Simulation summary

crystal, case, theory, remark, result
an intermediate of the gas-phase ligand exchange NiCl2 + BH3 → NiHCl + BH2Cl, "triplet, with both the old and the new bonds", ωB97X-D3(BJ), -, S − S(separated reactants) at 298 K and 1 bar -130.1 J/(mol K); nickel–boron interatomic distance for the additional bond joining the reactants 2.00 Å; Mayer bond order of the additional Ni–B bond between the two reactants 0.46; nickel–hydrogen interatomic distance for the additional bond joining the reactants 1.78 Å; Mayer bond order of the additional Ni–H bond between the two reactants 0.31; Hirshfeld partial charge summed over the first reactant's atoms 0.07 e
the product complex of the gas-phase silylation Nb(CH3O)5 + SiH4 → Nb(CH3O)4(SiH3) + CH3OH, singlet, ωB97X-D3(BJ), -, S − S(separated reactants) at 298 K and 1 bar -146.9 J/(mol K); Hirshfeld partial charge summed over the first reactant's atoms 0.08 e
the product complex of the gas-phase abstraction MoF5 + H → MoF4 + HF, triplet, ωB97X-D3(BJ), -, S − S(separated reactants) at 298 K and 1 bar -76.3 J/(mol K); Hirshfeld partial charge summed over the first reactant's atoms -0.26 e; Nα − Nβ on the first reactant fragment 2.00
an intermediate of the gas-phase insertion Al(CH3)2Cl + SiH2 → Al(SiH2Cl)(CH3)2, "singlet, with both the old and the new bonds", ωB97X-D3(BJ), -, S − S(separated reactants) at 298 K and 1 bar -157.7 J/(mol K); Hirshfeld partial charge summed over the first reactant's atoms -0.02 e
"post-reactive complex for NbCl5 + AlH3 → NbHCl4 + AlH2Cl (ligand exchange, gas phase)", singlet, ωB97X-D3(BJ), -, S − S(separated reactants) at 298 K and 1 bar -132.5 J/(mol K); niobium–aluminum interatomic distance for the additional bond joining the reactants 3.02 Å; Mayer bond order of the additional Nb–Al bond between the two reactants 0.27; niobium–hydrogen interatomic distance for the additional bond joining the reactants 1.86 Å; Mayer bond order of the additional Nb–H bond between the two reactants 0.52; chlorine–aluminum interatomic distance for the additional bond joining the reactants 2.23 Å
prereactive complex for Mo(CO)5(g) + SiH3NHSiH3(g) → MoH(N(SiH3)2)(CO)5(g), singlet; second reactant: a molecular model of an imide bridge; surface modeled: silicon nitride, ωB97X-D3(BJ), -, S − S(separated reactants) at 298 K and 1 bar -193.5 J/(mol K); Hirshfeld partial charge summed over the first reactant's atoms -0.11 e
product complex of the gas-phase ligand exchange Ir(acac)(cod) + AlH3 → IrH(cod) + AlH2(acac), "singlet; acac: acetylacetonate, cod: 1,5-cyclooctadiene", ωB97X-D3(BJ), -, S − S(separated reactants) at 298 K and 1 bar -153.2 J/(mol K); iridium–aluminum interatomic distance for the additional bond joining the reactants 2.41 Å; Mayer bond order of the additional Ir–Al bond between the two reactants 0.77; iridium–hydrogen interatomic distance for the additional bond joining the reactants 1.66 Å; Mayer bond order of the additional Ir–H bond between the two reactants 0.67; Hirshfeld partial charge summed over the first reactant's atoms -0.03 e
intermediate in the insertion channel leading to Rh(SiH2Cl)Cl2 in the gas-phase RhCl3 + SiH2 reaction, "singlet, with both the old and the new bonds", ωB97X-D3(BJ), a ground state's spin is unsure, S − S(separated reactants) at 298 K and 1 bar -155.3 J/(mol K)
intermediate of the gas-phase silylation Ir(acac)(CO)2 + SiH2Cl2 → Ir(SiHCl2)(CO)2 + Hacac, "singlet, whose only reacting bonds are the old Ir-O and the new Ir-Si; Hacac: acetylacetone (enol), acac: acetylacetonate", ωB97X-D3(BJ), -, S − S(separated reactants) at 298 K and 1 bar -160.4 J/(mol K); iridium–hydrogen interatomic distance for the additional bond joining the reactants 1.61 Å; Mayer bond order of the additional Ir–H bond between the two reactants 0.82; Hirshfeld partial charge summed over the first reactant's atoms 0.20 e
product complex of the gas-phase protolysis Pt(acac)2 + HCl → Pt(acac)Cl + Hacac, "singlet; Hacac: acetylacetone (enol), acac: acetylacetonate", ωB97X-D3(BJ), -, S − S(separated reactants) at 298 K and 1 bar -124.5 J/(mol K); oxygen–hydrogen interatomic distance for the additional bond joining the reactants 1.68 Å; Mayer bond order of the additional O–H bond between the two reactants 0.13; Hirshfeld partial charge summed over the first reactant's atoms 0.16 e
the reactant complex of the gas-phase reaction Al(CH3CH(CH3)O)(CH3)2 + Si(NH2)(OSiH3)3 → Al(CH3)2(NH2) + Si(OSiH3)3(OCH(CH3)2), singlet; second reactant: a molecular model of an amino group on oxide; surface modeled: silicon oxynitride, ωB97X-D3(BJ), -, S − S(separated reactants) at 298 K and 1 bar -259.2 J/(mol K); Hirshfeld partial charge summed over the first reactant's atoms -0.20 e
entrance-channel complex of the protolysis MoCl5(g) + (CH3)3CNH2(g) → Mo((CH3)3CNH)Cl4(g) + HCl(g), doublet, ωB97X-D3(BJ), -, S − S(separated reactants) at 298 K and 1 bar -193.4 J/(mol K); Hirshfeld partial charge summed over the first reactant's atoms -0.20 e; Nα − Nβ on the first reactant fragment 0.99
reactant complex of the gas-phase ligand exchange Ru(EtCp)2 + AlCl3 → Ru(EtCp)Cl + Al(EtCp)Cl2, singlet, ωB97X-D3(BJ), -, S − S(separated reactants) at 298 K and 1 bar -172.8 J/(mol K); Hirshfeld partial charge summed over the first reactant's atoms 0.32 e
the reactant complex of the gas-phase protolysis WH2Cp2 + CH3OH → WH(CH3O)Cp2 + H2, singlet, ωB97X-D3(BJ), -, S − S(separated reactants) at 298 K and 1 bar -129.5 J/(mol K); Hirshfeld partial charge summed over the first reactant's atoms 0.08 e
reactant complex of the gas-phase reaction Ru(C2H5)Cp(CO) + Si(OOH)(OSiH3)3 → RuH(OOSi(OSiH3)3)(C2H5)Cp(CO), singlet; second reactant: a molecular model of a hydroperoxide; surface modeled: silica, ωB97X-D3(BJ), -, S − S(separated reactants) at 298 K and 1 bar -212.0 J/(mol K); Hirshfeld partial charge summed over the first reactant's atoms 0.14 e
the reactant complex of the gas-phase protolysis RhCl(CO)2 + CH3OH → Rh(CH3O)(CO)2 + HCl, singlet, ωB97X-D3(BJ), -, S − S(separated reactants) at 298 K and 1 bar -161.9 J/(mol K); Hirshfeld partial charge summed over the first reactant's atoms -0.16 e
product complex of the gas-phase reaction Ru(C2H5)Cp(CO)2 + SiH(NH2)3 → RuH(C2H5)(CO)2 + Si(NH2)3(cyclo[CHCHCHCHCH]), singlet; second reactant: a molecular model of a hydride on nitride; surface modeled: silicon nitride, ωB97X-D3(BJ), -, S − S(separated reactants) at 298 K and 1 bar -180.9 J/(mol K); ruthenium–nitrogen interatomic distance for the additional bond joining the reactants 2.26 Å; Mayer bond order of the additional Ru–N bond between the two reactants 0.33; Hirshfeld partial charge summed over the first reactant's atoms -0.15 e
the reactant complex of the gas-phase oxidative addition IrCl(CO)2 + SiH2Cl2 → Ir(SiH2Cl)Cl2(CO)2, singlet, ωB97X-D3(BJ), -, S − S(separated reactants) at 298 K and 1 bar -175.5 J/(mol K); chlorine–silicon interatomic distance for the additional bond joining the reactants 2.86 Å; Mayer bond order of the additional Cl–Si bond between the two reactants 0.23; Hirshfeld partial charge summed over the first reactant's atoms -0.13 e
intermediate of the gas-phase oxidative addition Ru(chd)(CO)2 + HCl → RuH(chd)Cl(CO)2, "singlet, with both the old and the new bonds; chd: 1,3-cyclohexadiene", ωB97X-D3(BJ), -, S − S(separated reactants) at 298 K and 1 bar -133.8 J/(mol K); Hirshfeld partial charge summed over the first reactant's atoms -0.02 e
the reactant complex of the gas-phase silylation Ta(CH3)3Cl2 + Si2H6 → Ta(SiH3)(CH3)3Cl + SiH3Cl, singlet, ωB97X-D3(BJ), -, S − S(separated reactants) at 298 K and 1 bar -131.4 J/(mol K); Hirshfeld partial charge summed over the first reactant's atoms 0.03 e
"post-reactive complex for PtCl2(CO)2 + AlH3 → PtHCl(CO)2 + AlH2Cl (ligand exchange, gas phase)", singlet, ωB97X-D3(BJ), -, S − S(separated reactants) at 298 K and 1 bar -127.1 J/(mol K); platinum–aluminum interatomic distance for the additional bond joining the reactants 2.69 Å; Mayer bond order of the additional Pt–Al bond between the two reactants 0.36; Hirshfeld partial charge summed over the first reactant's atoms 0.04 e
pre-reactive complex for the oxidative addition reaction CuCl + HCl → CuHCl2 in the gas phase, singlet, ωB97X-D3(BJ), -, S − S(separated reactants) at 298 K and 1 bar -113.3 J/(mol K); Hirshfeld partial charge summed over the first reactant's atoms -0.21 e
the reactant complex of the gas-phase oxidative addition Mo(CO)5 + CH3OH → MoH(CH3O)(CO)5, singlet, ωB97X-D3(BJ), -, S − S(separated reactants) at 298 K and 1 bar -142.2 J/(mol K); Hirshfeld partial charge summed over the first reactant's atoms -0.19 e
prereactive complex in the gas-phase abstraction reaction of IrH(CO)4 with OH forming Ir(CO)4 and H2O, doublet, ωB97X-D3(BJ), -, S − S(separated reactants) at 298 K and 1 bar -109.2 J/(mol K); iridium–oxygen interatomic distance for the additional bond joining the reactants 2.43 Å; Mayer bond order of the additional Ir–O bond between the two reactants 0.37; carbon–oxygen interatomic distance for the additional bond joining the reactants 2.33 Å; Mayer bond order of the additional C–O bond between the two reactants 0.14; Hirshfeld partial charge summed over the first reactant's atoms 0.29 e
reactant complex of the gas-phase reaction Al(CH3CH(CH3)O)(CH3)2 + Si(OCH3)(OSiH3)3 → Al(OSi(OSiH3)3)(CH3CH(CH3)O)(CH3) + C2H6, singlet; second reactant: a molecular model of a methoxy group; surface modeled: silica, ωB97X-D3(BJ), -, S − S(separated reactants) at 298 K and 1 bar -263.1 J/(mol K); Hirshfeld partial charge summed over the first reactant's atoms -0.18 e
the reactant complex of the gas-phase abstraction TiF4 + SiH3 → TiF3 + SiH3F, doublet, ωB97X-D3(BJ), -, S − S(separated reactants) at 298 K and 1 bar -118.3 J/(mol K); titanium–silicon interatomic distance for the additional bond joining the reactants 3.12 Å; Mayer bond order of the additional Ti–Si bond between the two reactants 0.25; Hirshfeld partial charge summed over the first reactant's atoms -0.14 e; Nα − Nβ on the first reactant fragment 0.24
the reactant complex of the gas-phase reaction Hf(N(CH3)2)4 + SiH3NHSiH3 → Hf(N(SiH3)2)(N(CH3)2)3 + HN(CH3)2, singlet; second reactant: a molecular model of an imide bridge; surface modeled: silicon nitride, ωB97X-D3(BJ), -, S − S(separated reactants) at 298 K and 1 bar -237.6 J/(mol K); nitrogen–silicon interatomic distance for the additional bond joining the reactants 2.04 Å; Mayer bond order of the additional N–Si bond between the two reactants 0.55; Hirshfeld partial charge summed over the first reactant's atoms 0.13 e
encounter complex of TaF5 and SiF2 preceding the gas-phase insertion that yields Ta(SiF3)F4, singlet, ωB97X-D3(BJ), -, S − S(separated reactants) at 298 K and 1 bar -160.7 J/(mol K); tantalum–fluorine interatomic distance for the additional bond joining the reactants 2.08 Å; Mayer bond order of the additional Ta–F bond between the two reactants 0.47; Hirshfeld partial charge summed over the first reactant's atoms 0.00 e
reactant complex of the gas-phase reaction Ru(chd)(CO)2 + SiH3OH → RuH(OSiH3)(chd)(CO)2, "singlet; second reactant: a molecular model of a lone silanol, in its smallest model; surface modeled: silica; chd: 1,3-cyclohexadiene", ωB97X-D3(BJ), -, S − S(separated reactants) at 298 K and 1 bar -181.1 J/(mol K); ruthenium–silicon interatomic distance for the additional bond joining the reactants 2.41 Å; Mayer bond order of the additional Ru–Si bond between the two reactants 0.71; ruthenium–hydrogen interatomic distance for the additional bond joining the reactants 1.64 Å; Mayer bond order of the additional Ru–H bond between the two reactants 0.58; Hirshfeld partial charge summed over the first reactant's atoms 0.15 e
reactant complex of the gas-phase abstraction Rh(Me-amd)(CO)2 + H → Rh(CH3NC(CH2)NCH3)(CO)2 + H2, "doublet; Me-amd: N,N'-dimethylacetamidinate", ωB97X-D3(BJ), -, S − S(separated reactants) at 298 K and 1 bar -105.6 J/(mol K); rhodium–hydrogen interatomic distance for the additional bond joining the reactants 1.63 Å; Mayer bond order of the additional Rh–H bond between the two reactants 0.86; Hirshfeld partial charge summed over the first reactant's atoms 0.12 e; Nα − Nβ on the first reactant fragment 0.81
reactant complex (RC) for the abstraction Ga(CH3)3(g) + Cl(g) → Ga(CH2)(CH3)2(g) + HCl(g), doublet, ωB97X-D3(BJ), -, S − S(separated reactants) at 298 K and 1 bar -97.3 J/(mol K); gallium–chlorine interatomic distance for the additional bond joining the reactants 2.19 Å; Mayer bond order of the additional Ga–Cl bond between the two reactants 1.00; Hirshfeld partial charge summed over the first reactant's atoms 0.30 e; Nα − Nβ on the first reactant fragment 0.97
product complex of the gas-phase oxygen transfer MoO2Br2 + CO → MoOBr2 + CO2, singlet, ωB97X-D3(BJ), spin-contaminated, S − S(separated reactants) at 298 K and 1 bar -111.5 J/(mol K); O-O bond length for the extra bond linking the two reactants 2.32 Å; Mayer bond order of the additional O–O bond between the two reactants 0.21; Hirshfeld partial charge summed over the first reactant's atoms -0.28 e; magnitude of the net spin population on the first reactant's atoms 0.00